individual S atom on the (0001) surface of Zn by transition-state theory on RPBE with r2SCAN+rVV10's prefactor (remark: the same calculation in r2SCAN+rVV10 missed its lab check on barriers) → rate per path of hopping in the easiest direction (25 °C) 5.1e+07 s⁻¹, rate per path of hopping in the easiest direction (100 °C) 5.4e+08 s⁻¹, rate per path of hopping in the easiest direction (250 °C) 8e+09 s⁻¹, rate per path of hopping in the easiest direction (400 °C) 3.6e+10 s⁻¹
a single O adatom on Cu(100) by transition-state theory on RPBE with r2SCAN+rVV10's prefactor (remark: the same calculation in r2SCAN+rVV10 missed its lab check on barriers) → rate per path of hopping in the easiest direction (25 °C) 48 s⁻¹, rate per path of hopping in the easiest direction (100 °C) 8000 s⁻¹, rate per path of hopping in the easiest direction (250 °C) 2.7e+06 s⁻¹, rate per path of hopping in the easiest direction (400 °C) 6.8e+07 s⁻¹
individual zinc atom on otherwise adsorbate-free NiSi(010) (Pnma indexing, smallest lattice constant b) by transition-state theory on rev-vdW-DF2 with r2SCAN+rVV10's prefactor (remark: the same calculation in r2SCAN+rVV10 missed its lab check on barriers; probably depends on the cell's size; the thin slab distorts; the surface is metastable, as it has a lower form) → rate per path of hopping in the easiest direction (25 °C) 3e+07 s⁻¹, rate per path of hopping in the easiest direction (100 °C) 2.9e+08 s⁻¹, rate per path of hopping in the easiest direction (250 °C) 3.8e+09 s⁻¹, rate per path of hopping in the easiest direction (400 °C) 1.6e+10 s⁻¹
a single Bi adatom on Mo(100) by transition-state theory on PBEsol (remark: the same calculation in r2SCAN+rVV10 missed its lab check on barriers) → rate per path of hopping in the easiest direction (25 °C) 7e-06 s⁻¹, rate per path of hopping in the easiest direction (100 °C) 0.024 s⁻¹, rate per path of hopping in the easiest direction (250 °C) 250 s⁻¹, rate per path of hopping in the easiest direction (400 °C) 42000 s⁻¹